| formula | symmetry | system | functional | remark | result | lab value |
|---|---|---|---|---|---|---|
| dehydroxylated pyrophyllite (Al2Si4O11) | No. 2 | (001) in-plane biaxial strain of +0.75% | HSE06+D3(BJ) | - | computed Eg^dir 6.140 eV; strain energy per atom 1.287 meV/atom; half-trace of the in-plane stress tensor (compression negative) 2.193 GPa | - |
| CsSnCl3 | No. 62 | - | r2SCAN+D3(BJ) | doubtful: it includes the strain energy of another functional's geometry | formation energy from the elements -1.70 eV/atom | - |
| Nb2Zn | No. 139 | - | DFT (r2SCAN) | - | basal-plane ρe-ph at 300 K 66.08 micro-ohm cm; ρc (phonon-limited, 300 K) 31.82 micro-ohm cm; electron-phonon coupling strength λ 0.626; conduction-electron mean free path at 300 K 2.858 nm | - |
| Sc3Ti3Ru2Al4 | No. 139 | - | optB86b-vdW | - | density of states N(E) averaged over approximately EF ± 0.4 eV 0.823 states/eV per atom | - |
| KBa2TlI6 | No. 146 | - | PBEsol+D3 | - | computed VBM–CBM gap 4.04 eV | - |
| RbPdH3 | No. 194 | - | DFT (r2SCAN) | - | formation energy from the elements -0.24 eV/atom | - |
| Ba3Ca5Cd2 | P1 | - | MACE-MPA-0 (machine-learned potential) | - | bulk modulus B0 16 GPa | - |
| Ge4SSeTe2 | R3m | -1% biaxial strain in the (0001) plane | rev-vdW-DF2 | - | strain energy per atom 1.463 meV/atom; half-trace of the in-plane stress tensor (compression negative) -0.923 GPa | - |
| BS | P-3m1 | - | r2SCAN+D3(BJ) | - | computed VBM–CBM gap 2.32 eV | BS (rhombohedral (r-BS), R-3m): optical gap 3.1 eV (powder, absorption onset at 400 nm, p-type, UV-vis absorption) |
| SmOsGe3 | I4mm | on the lattice of LaOsGe3 | PBEsol+SOC | - | magnetic moment per atom 1.11 μB per atom | - |
| Ti2W2C3 | No. 12 | - | HISS | - | computed VBM–CBM gap 0.00 eV | - |
| AgCuHgSnS4 | I-4 | - | B3PW91 | - | computed VBM–CBM gap 1.11 eV | - |